{"formula": "amorphous phase of Al₃O₃N", "case": "one triplet O2 molecule, energetically preferred site in one glass model, centered 1.72 Å from the nearest atom of the unperturbed network, closest approach O–Al at 1.98 Å", "xc": "r2SCAN+rVV10", "remark": "not checked against measurements; a learned potential made the glass; bonds of the glass change; the search can miss sites where the gas takes an electron or reacts; the gas is partly an ion, which semilocal DFT favours; some of the gas's spin passes to the glass", "insertion energy (from the gas phase, negative when bound) [eV]": 1.76, "zero-point energy correction to the solution energy [eV]": 0.06}
{"formula": "W", "sg": "#229", "case": "Mn impurity on the (110) surface, stepped (5 4 1̄) surface without reconstruction, 11.6 Å terraces, steps parallel to [11̄1], one step-edge W replaced by Mn every 8.2 Å along the step", "xc": "DFT (PBEsol)", "remark": "converged only to about 0.04 eV", "work function change relative to the clean surface [eV]": -0.03}
{"formula": "HfO2", "sg": "Pca21", "case": "W on Hf's site, charge -2, spin 1, about C1 symmetry, nucleus: O with 3 Hf at 2.12 to 2.24 Å and 1 W at 2.20 Å, 2.2 Å from the atom with the most spin", "xc": "HSE06 hybrid DFT", "remark": "this charge is never the stable one; the electron may be partly the host's own", "¹⁷O principal hyperfine coupling constant (smallest in magnitude) [MHz]": -0.75, "¹⁷O principal hyperfine coupling constant (middle by magnitude) [MHz]": -5.60, "largest-magnitude principal value of the ¹⁷O hyperfine tensor [MHz]": -9.22, "A_iso^core(¹⁷O) [MHz]": 1.87}
{"formula": "hydroxylated (101) face of α-cristobalite SiO₂ with 4.9 OH nm⁻² present as single silanols", "case": "gain peak (mostly the symmetric C-H stretch of CH3 bonded to N) in the infrared difference spectrum (after less before, reacting groups only, field normal to the surface, 20 cm-1 line width) of the step Zn-O-H* + Hf(NMe2)4 → Zn-O-Hf(NMe2)3* + HNMe2 (earlier: ZnMe2 binds at O-H and loses Me as CH4, then H2O replaces the grafted group's Me with OH, releasing CH4), 1.6 nm² per periodic cell", "xc": "r2SCAN+rVV10", "remark": "such values missed their lab check in r2SCAN+rVV10; the product may have lower forms", "ω_harm [1/cm]": 2940}
{"formula": "single Ta atom adsorbed on monolayer MoSe₂", "xc": "r2SCAN+rVV10", "remark": "this method missed its lab check on metal adatoms; one such structure, met by chance", "adsorption energy vs. the gas-phase atom in the incorporated or restructured geometry [eV]": -5.301}
{"formula": "rutile TiO₂ with 1 Ti replaced by In and 1 by V in a supercell of 16 formula units", "case": "minimum-energy configuration among those examined, no residual stress, sp. gr. Cm, rutile parent-cell axes (a ≤ b)", "xc": "r2SCAN+rVV10", "remark": "not checked against measurements; undoped rutile TiO2 comes out much too soft; includes local shifts around the defects", "average polar shift of Ti in the a direction [Å]": 0.009, "mean Ti polar displacement ⟨ub⟩ [Å]": 0.009, "average polar displacement of Ti along c [Å]": 0.054}
{"formula": "antipolar orthorhombic (Pbca) HfO2 with Y on 6.25% of the cation sites and Mo on 3.12% of the cation sites", "case": "stress-free, one quasi-random Hf29Y2MoO64 cell", "xc": "HSE06 on r2SCAN+rVV10 geometries", "remark": "not checked against measurements", "energy difference from the polar Pca2_1 phase, E − E(Pca2_1) [meV per formula unit]": -11.2}
{"formula": "β-Ga₂O₃", "case": "nearest-neighbor Al_Ga–Fe_Ga pair, charge +1, spin 2, on the Ga site with 6 O at a mean 2.00 Å and the Ga site with 6 O at a mean 2.00 Å, about C1 symmetry, nucleus: Fe with 6 O at 1.86 to 2.18 Å, part of the defect and with the most spin", "xc": "PBEsol on HSE06 geometries", "remark": "transition-metal guests' couplings missed their lab check; the ground state is unsure; the orbital term is left out, and may be large", "isotropic hyperfine constant a of iron-57 [MHz]": -13.8, "anisotropic ⁵⁷Fe hyperfine coupling constant b (A∥ = a + 2b) [MHz]": 4.08}
{"formula": "MgO", "sg": "#225", "case": "Pb_Mg center, zero net charge", "xc": "PBEsol (partly with r2SCAN force constants) + T-matrix", "remark": "not checked against measurements", "ν_res, lowest resonant scattering frequency of phonons, sharp or broad, from phase shifts [THz]": 2.8}
{"formula": "Re_1 on Fe(100)", "xc": "RPBE", "remark": "the same calculation in r2SCAN+rVV10 missed its lab check on barriers", "adatom migration barrier for hopping in the most favorable direction [eV]": 0.466, "exchange-mechanism migration barrier of the adatom at the surface [eV]": 0.319}
{"formula": "perovskite-phase SrZrO₃ with 1 yttrium substituted for zirconium and 1 hydrogen interstitial for every 8 formula units", "case": "lowest-energy configuration found, zero stress, space group P1, pseudocubic axes with a ≤ b ≤ c", "xc": "DFT-LDA", "remark": "the same calculation in PBEsol on the r2SCAN+rVV10 structure missed its lab check", "ion-clamped dielectric constant in the a direction": 4.56, "optical dielectric constant along the b axis": 4.47, "optical dielectric constant along the c axis": 4.58}
{"formula": "an adatom of As on free-standing monolayer 2H-MoS2", "xc": "rev-vdW-DF2", "remark": "the same atoms are lower as another defect; not checked against measurements", "uncharged defect formation energy with solid arsenic as the reservoir [eV]": 2.54}
{"formula": "amorphous gallium-zinc oxide (2:1 Ga:Zn)", "case": "O atom (bonded to 3 Ga at 1.87 to 1.89 Å), no defects, quench #6", "xc": "HSE06 on r2SCAN geometries", "remark": "such values missed their lab check; a learned potential made the glass", "¹⁷O quadrupole coupling constant (C_Q) [MHz]": 5.87}
{"formula": "bare p(2×2) buckled-dimer (100) surface of germanium modified by adding 0.8 oxygen atoms per square nanometer", "case": "recoil ejection of Ge from the surface, kick along the outward normal to the Ge atom, which has 2 Ge-Ge and 1 Ge-O bonds to the surface and lies 0.07 Å below the highest atom, 1.28 nm² cell at 0 K, one trajectory after a recoil of 6.258 eV, the departing fragment being the kicked atoms with any ligands that hung on them, less any that have broken away", "xc": "r2SCAN molecular dynamics", "sum of the atomic-sphere magnetic moments of the departing fragment at 14.26 fs [Bohr magnetons]": 0.00, "sum of the atomic-sphere magnetic moments of the departing fragment at 26.61 fs [Bohr magnetons]": 0.00, "sum of the atomic-sphere magnetic moments of the departing fragment at 43.88 fs [Bohr magnetons]": 0.23, "sum of the atomic-sphere magnetic moments of the departing fragment at 67.88 fs [Bohr magnetons]": 0.25, "sum of the atomic-sphere magnetic moments of the departing fragment at 94.88 fs [Bohr magnetons]": 0.33, "sum of the atomic-sphere magnetic moments of the departing fragment at 127.88 fs [Bohr magnetons]": 0.20}
{"formula": "reaction Rh(cod)(Cp)* → Rh(Cp)* + cod* on Rh(111) precovered with 7.6 O per nm²", "case": "1.57 nm² cell, cod: 1,5-cyclooctadiene", "xc": "optB88-vdW//rev-vdW-DF2", "remark": "the same calculation in rev-vdW-DF2 missed its lab check on clean surfaces' barriers; the layer has a lower arrangement that the search missed; the saddle has no imaginary mode on a rigid slab; the search may have missed a lower arrangement of the layer; DFT didn't follow the whole path", "apparent activation energy relative to the gas-phase reactant [eV]": 0.24}
{"formula": "hydroxylated m-ZrO₂(1̄11) with 4.5 bridging OH per nm²", "case": "reaction O-Ti(OiPr)3* + H2O → O-Ti(OH)(OiPr)2* + iPrOH (co-reactant's ligand exchange; following O-H* + Ti(OiPr)4 → O-Ti(OiPr)3* + iPrOH; the grafted Ti is bonded to two O of the surface), A_cell = 1.33 nm²", "xc": "transition-state theory on r2SCAN+rVV10", "remark": "this method missed its lab check on barriers; the products lie above the transition state", "base-10 logarithm of the forward reaction rate (s⁻¹ per vacant site) for the gaseous reactant at 1 Torr and 100 °C": 0.4, "base-10 logarithm of the forward reaction rate (s⁻¹ per vacant site) for the gaseous reactant at 1 Torr and 200 °C": 0.7, "base-10 logarithm of the forward reaction rate (s⁻¹ per vacant site) for the gaseous reactant at 1 Torr and 300 °C": 1.0, "base-10 logarithm of the forward reaction rate (s⁻¹ per vacant site) for the gaseous reactant at 1 Torr and 400 °C": 1.2, "common logarithm of the rate coefficient in s⁻¹ for reaction from the adsorbed state at T = 100 °C": 2.9, "common logarithm of the rate coefficient in s⁻¹ for reaction from the adsorbed state at T = 200 °C": 4.7}
{"formula": "the reaction Ru(C6H6)(tmm)* → Ru(CH2C(CH)CH2)(C6H6)* + H* on Ru(0001) precovered with 7.5 NH per nm²", "case": "1.59 nm² cell, tmm: trimethylenemethane", "xc": "harmonic transition-state theory on rev-vdW-DF2", "remark": "this method missed its lab check on clean surfaces' barriers; the layer has a lower arrangement that the search missed; any barrier to entering the layer is left out; may be too fast, as any rise to the separated fragments isn't counted", "log10(reaction probability per collision from the gas) at 300 °C, site blocking by the layer ignored": -1.8}
{"formula": "TaN", "sg": "P-6m2", "case": "Rh migration by the vacancy mechanism, on Ta's site, paired with a vacancy of Ta", "xc": "optB86b-vdW on r2SCAN geometries", "remark": "not checked against measurements", "solute–vacancy binding energy (positive = attractive) [eV]": 0.86}
{"formula": "bare Co(0001)", "case": "Ti atom (in C6H18N3Ti; bonded to 3 N, and to 2 Co of the surface) of the adsorbed product of the step Ti(NMe2)4 → Ti(NMe2)3* + NMe2*, coverage 1.19 per nm²", "xc": "r2SCAN+rVV10", "remark": "the product may have lower forms", "shortest Ti–N bond [Å]": 1.91, "distance from Ti to its farthest bonded N neighbor [Å]": 2.03, "min. Ti-Co bond length (to surface) [Å]": 2.51, "maximum bond length r_max(Ti–Co_surf) [Å]": 3.10, "vertical offset Δz from the highest non-H atom of the pre-adsorption surface [Å]": 2.4}
{"formula": "Ni2Si", "sg": "Pnma", "case": "Fe on Si's site, rich limits set by the pure elements or spontaneous vacancies, ignoring other compounds", "xc": "RPBE on r2SCAN geometries", "remark": "not checked against measurements", "defect formation energy of dissolved Fe, Ni-rich chemical potentials, bulk Fe reference [eV]": 0.02, "defect formation energy of dissolved Fe, Si-rich chemical potentials, bulk Fe reference [eV]": 1.56}
{"formula": "reaction Al(CH3CH(CH2)CH3)2(iPr-amd)* → Al(CH3CH(CH2)CH3)(iPr-amd)* + CH3CH(CH2)CH3* on Al-terminated NiAl(100)", "case": "iPr-amd: N,N'-diisopropylacetamidinate", "xc": "rev-vdW-DF2", "remark": "this method missed its lab check", "forward activation barrier from the adsorbed reactant [eV]": 0.56, "apparent activation energy relative to the gas-phase reactant [eV]": -1.50}
{"formula": "pristine InP (110) facet", "case": "O atom (bonded to C, and to In of the surface; accepting an H bond from O) of intact adsorbed hexafluoroacetylacetone (enol), surface concentration Γ = 0.68 nm⁻²", "xc": "HSE06 ΔSCF on r2SCAN+rVV10 geometries", "remark": "not checked against measurements", "ΔEB(O 1s) vs. O bonded to C in gas-phase Hhfac [eV]": -2.96}
{"formula": "anatase TiO₂", "case": "nearest-neighbor Y_Ti–Hᵢ pair, charge +1, spin 1/2, about Cs symmetry, nucleus: Y with 6 O at 2.14 to 2.34 Å, part of the defect, 2.34 Å from the atom with the most spin", "xc": "PBEsol on HSE06 geometries", "remark": "a lower, rearranged state exists; the isotropic part lacks core polarization", "isotropic part of the ⁸⁹Y hyperfine tensor [MHz]": 4.04, "⁸⁹Y dipolar hyperfine coupling constant T (A∥ = A_iso + 2T) [MHz]": -0.35}
{"formula": "Si2N2O", "sg": "Cmc21", "case": "Ni on Si's site, charge +1, spin 5/2, about C1 symmetry, nucleus: Ni with 1 O at 1.75 Å and 3 N at 1.85 to 1.89 Å, part of the defect and with the most spin", "xc": "PBEsol on HSE06 geometries", "integrated spin magnetization in the atom's Voronoi volume [electrons]": 1.896}